Calculated properties

- a-Si₃N₄ with an areal density of 4.3 per nm² for NH₂ and 4.3 per nm² for NH, reaction MoOF4 → MoOF3* + F* at a full inhibitor layer of acetic acid (bound by AcOH + NH2* → C2H3O2* + NH3; 4.3 per nm²), 1.16 nm² cell, gas at 10 Pa: transition-state theory on HSE06-D3(BJ)//r²SCAN+rVV10 (remark: not checked against measurements; from a constrained structure, not a true saddle; its edge-sharing tetrahedra may be unusually reactive; one patch of a glass that a learned potential made; the slab has a lower form; the true top may be higher; with estimated vibrations) decadic logarithm of the rate coefficient in s⁻¹ for reaction out of the adsorbed state at 400 °C 2.5
- Si adatom on the Si-terminated (101̄1) surface of C40 VSi₂, top atoms shifted to the lowest form found in the cut's own cell: RPBE (remark: the same calculation in r2SCAN missed its lab check on pure metals' adatoms; a lower path may exist; uses lower magnetic states in which it wasn't relaxed; this form of the face wouldn't be stable in equilibrium) barrier height for migration crosswise to [010] 0.80 eV
- bare W(110) surface, C atom (in C4F3; bonded to F and C, and to 3 W of the surface) of reacted hexafluorobutadiene (split into 3 × F (on W) and C4F3 (on W)), coverage 0.88 per nm²: r²SCAN on r²SCAN+rVV10 geometries (remark: other products may be lower) Bader effective charge of carbon in the ground state 0.05 e, final-state Bader charge of C, including the core-hole charge -0.60 e, Bader electrons gained by the adsorbate upon core-hole creation (overestimates the charge transfer) 0.97
- C–O bond scission of adsorbed CO to C* and O* on Mo(111): r²SCAN+rVV10//rev-vdW-DF2 (remark: not checked against measurements) reaction energy at infinite separation of the adsorbed species -0.99 eV